amorphous oxide of In and Ga in the atomic ratio 1:1, Ga atom (bonded to 4 O at 1.77 to 1.90 Å), pristine, quenched model 4 / r2SCAN with semicore states (remark: such values missed their lab check; a learned potential made the glass) / ⁷¹Ga NMR quadrupolar coupling parameter C_Q: -23.3 MHz
amorphous oxide of In and Ga in the atomic ratio 1:5, Ga atom (bonded to 5 O; 3.91 Å from the defect) at interstitial H (charge +1; as a hydroxyl; nearest metals Ga at 2.3 Å, Ga at 2.4 Å, Ga at 2.5 Å, In at 3.1 Å and In at 3.2 Å) / HSE06 on r2SCAN geometries (remark: such values missed their lab check; a learned potential made the glass) / ⁷¹Ga NMR quadrupolar coupling parameter C_Q: -18.7 MHz